Simulation summary

With hybrid DFT (HSE06), we obtain for ordered PIBr (space group P-1, triclinic) a calculated direct band gap of 2.87 eV.

Calculations on Lu2 S3 (space group R-3c, rhombohedral) with hybrid DFT (HSE06) yield a calculated direct band gap of 3.89 eV, a density ρ of 6.19 g/cc and a formation energy with respect to competing phases of 15 meV per atom. When it is measured, the density is 6.26 g/cm³ (rhombohedral, 298 K).

Calculations on Ba1 Br1 O2 Tl1 (space group Cmcm, orthorhombic) with hybrid DFT (HSE06) yield a calculated direct band gap of 2.41 eV, a density ρ of 6.01 g/cc and a formation energy with respect to competing phases of 69 meV per atom.

Calculations on Be2 F7 Lu1 (space group C2/m, monoclinic) with DFT (r2SCAN) yield a calculated direct band gap of 7.63 eV.

With hybrid DFT (HSE06), we obtain for Cs2 Mg1 O6 Te2 (space group C2, monoclinic) a calculated direct band gap of 4.70 eV.

Calculations on LiCuAl2Se4 (space group I-4) with hybrid DFT (HSE06) yield a calculated direct band gap of 2.99 eV.

Calculations on Pd3Br2Cl4 (space group C2/m) with hybrid DFT (HSE06) yield a calculated direct band gap of 2.26 eV.

With hybrid DFT (HSE06), we obtain for Al1 Cu1 Se4 Si1 (space group I-4, tetragonal) a calculated direct band gap of 3.24 eV, a density ρ of 4.38 g/cc and a formation energy with respect to competing phases of 20 meV per atom. Experimentally, Al1 Cu1 Se4 Si1 (tetragonal) has a density of 4.23 g/cm³.

Calculations on Ba5I8Cl2 (space group Immm) with DFT (PBE) yield a calculated direct band gap of 3.99 eV.

With DFT (r2SCAN), we obtain for Cd1 Fe1 In1 S4 (space group P3m1, trigonal) a calculated direct band gap of 0.82 eV.

Calculations on TaBO4 (space group I41/a) with r²SCANh yield a calculated direct band gap of 4.64 eV, a density ρ of 8.78 g/cc and a formation energy with respect to competing phases of 211 meV per atom. When TaBO4 (behierite, I41/amd) is measured, the density is 7.86 g/cm³.

Calculations on Au1 I2 (space group C2/c, monoclinic) with hybrid DFT (HSE06) yield a calculated direct band gap of 1.01 eV.

With hybrid DFT (HSE06), we obtain for H1 K1 N2 Si1 (space group Cmce, orthorhombic) a calculated direct band gap of 4.19 eV.

With DFT (r2SCAN), we obtain for La2 O9 Ti3 (space group P4/mmm, tetragonal) a calculated direct band gap of 2.66 eV.

Calculations on Tl3FeCl5 (space group Cmcm) with r²SCAN+U+rVV10 yield a calculated direct band gap of 3.03 eV.

With hybrid DFT (HSE06), we obtain for cubic BaZrO₃ a calculated direct band gap of 4.97 eV. Experiment gives it a smallest direct gap of 5.3 eV (cubic perovskite, Γ-Γ).